Computed values

r²SCAN run on BaCaB2O5 [P21/c] finished: hole eff. mass (7° from ab-plane normal) = 3.2 mₑ, hole effective mass m_h* at 7° from [100] = 19 mₑ, m_h* along b = 25 mₑ
r2SCAN+rVV10 run on Tl4TiSe4 (thallium titanium selenide) [No. 14] finished: effective mass of holes at 6° to the bc-plane normal = 2.2 mₑ, m_h* along b = 3.6 mₑ, hole effective mass at 6° from the c axis = 6.3 mₑ